Calculated properties

gas-phase reaction GaMe2Cl → GaMe2 + Cl / PBE0-D3(BJ) / Ga-Cl distance to the leaving ligand in the reactant 2.169 Å / total Wiberg-Mayer bond order to the leaving ligand 0.94 / relaxed force constant of the bond that breaks 205 N/m / Bader charge on the leaving ligand in the reactant -0.65 e / electronic dissociation energy to unrelaxed fragments 470 kJ/mol
gas-phase reaction GaCl → Ga + Cl / PBE0-D3(BJ) / Ga-Cl distance to the leaving ligand in the reactant 2.215 Å / total Wiberg-Mayer bond order to the leaving ligand 1.07 / relaxed force constant of the bond that breaks 175 N/m / Bader charge on the leaving ligand in the reactant -0.66 e / electronic dissociation energy to unrelaxed fragments 467 kJ/mol